DFT results

* a-InGaZnO₄ cooled at a rate of 270 × 10¹² K/s, Zn atom (bonded to 4 O; 3.90 Å from the defect) at interstitial H (charge -1; as H on metal; nearest metals Zn at 1.7 Å, In at 1.8 Å, Ga at 2.5 Å, Zn at 3.3 Å and Zn at 3.3 Å): LAK on r2SCAN geometries (remark: such values missed their lab check; a learned potential made the glass; usually not the lowest form at this charge) ⁶⁷Zn quadrupole coupling constant (C_Q) 25.5 MHz